First-principles data

crystal & case & theory & remark & electron-impact total ionization cross section (TICS) at 70 eV [Å²] & electron-impact total ionization cross section (TICS) at 100 eV [Å²] & electron-impact total ionization cross section (TICS) at 200 eV [Å²] & electron-impact total ionization cross section (TICS) at 500 eV [Å²] & electron-impact total ionization cross section (TICS) at 1000 eV [Å²] \\
\hline
gaseous SiCl3(Me-amd) & name: trichloro(N,N'-dimethylacetamidinato)silane & binary-encounter-Bethe (BEB) theory on G0W0 levels//ωB97X-D3(BJ) & not checked against measurements & 28.4 & 27.4 & 21.4 & 12.4 & 7.46 \\
gaseous TiF3(NMe2) & name: (dimethylamido)trifluorotitanium & binary-encounter-Bethe (BEB) theory on G0W0 levels//ωB97X-D3(BJ) & not checked against measurements & 14.2 & 14.6 & 12.6 & 7.91 & 4.94 \\